compound	space group	method	remark	energy of formation [eV per atom]
Ti4Ta3VN4	I4mm, #107	SevenNet-0 (machine-learned potential)	-	-1.13
Sc3Sn	Pm-3m, #221	rev-vdW-DF2	doubtful: it includes the strain energy of another functional's geometry	-0.44
MgMn4ZnSe6	Amm2, #38	SevenNet-0 (machine-learned potential)	-	-0.54
Zr5TaRu8Ga2	P2/m, #10	PET-MAD-S 1.6 (machine-learned potential)	-	-0.71
SrEuCa12	R-3, #148	hybrid DFT (HSE06)	doubtful: it includes the strain energy of another functional's geometry	0.05
Mg4GaSn5	P4/mmm	DFT-PBEsol	-	-0.13
WFePt2	P4/mmm, #123	DFT-PBEsol	-	-0.23
InGa3Al2N3AsP2	P1, #1	hybrid DFT (HSE06)	doubtful: it includes the strain energy of another functional's geometry	-0.28